Calculated properties

When Au<sub>2</sub>NiO<sub>4</sub> (I4/mmm) is calculated with r2SCAN+U, the net magnetization is 0.00 μB per atom.